First-principles data

the reaction MoI* → Mo* + I* on Mo(110) precovered with 8.0 O per nm², 1.12 nm² cell
functional: RPBE//rev-vdW-DF2
remark: the barrier may be too high, as the path starts above the reactants' lowest state; the layer rearranges into a higher form than its reference, and a lower one may exist
coverage-induced shift of the transition-state energy from its clean-surface value, both relative to the gas phase: 1.90 eV